Simulation summary

Crystal & Space group & Case & Functional & Remark & Result \\
\hline
InGa$_{3}$P$_{4}$ & P3m1, trigonal & - & HSE & - & calculated band gap 1.7 eV \\
Ti$_{6}$Si$_{2}$BC & C2/m, monoclinic & - & r²SCAN & - & mean distance from the Ti site to its 2 nearest neighbours 2.156 Å \\
Ca$_{3}$Mg & Cmcm, orthorhombic & +1.5% uniaxial strain along [001], other dimensions held & PET-OMat-S (machine-learned potential) & - & energy relative to the unstrained cell 0.756 meV/atom; uniaxial stress, positive in tension 0.422 GPa \\
CoNi12Cu3 & P4/mmm & - & PET-OMat-S (machine-learned potential) & - & shear modulus (Hill average) 84.44 GPa; Young's modulus (Hill average) 221.1 GPa; elastic constant C11 257.5 GPa; elastic constant C12 161.0 GPa; elastic constant C13 161.3 GPa; elastic constant C33 257.1 GPa \\
half-Heusler TiPtGe & F-43m, cubic & +0.75% uniaxial strain along [110] & LDA & doubtful & mean electron effective mass 0.51 electron masses \\
BeHgGe$_{2}$As$_{4}$ & I-42m, tetragonal & - & GGA-PBEsol & - & density of states within about 0.2 eV of the Fermi level 0.074 states/eV per atom \\
Y$_{2}$RuNiGe$_{4}$ & Amm2, orthorhombic & - & r²SCAN & without LO-TO splitting & highest zone-center phonon frequency 294 cm⁻¹ \\
HfMoS2Te2 & P-6m2 & - & r²SCAN+rVV10 & - & formation energy -1.0 eV per atom \\